We ran LAK on r²SCAN geometries on an O atom (bonded to 1 In, 1 Ga and 1 Zn; 2.71 Å from the defect) at an O vacancy holding one H (charge -1; as H on metal; the missing O was bonded to 1 In, 1 Ga and 2 Zn; nearest metals Zn at 1.6 Å, Zn at 1.9 Å, Ga at 2.2 Å, In at 2.6 Å and Ga at 3.0 Å) in non-crystalline InGaZnO4 formed by cooling at 3 kelvin per picosecond (remark: such values missed their lab check; a learned potential made the glass; metals trap two of the electrons, and in HSE06 such forms are almost never as stable as charge +1) and found that its NQCC C_Q for ¹⁷O is 4.03 MHz.